First-principles data

YMg9 (space group P-6m2) by r2SCAN => bulk modulus B 38 GPa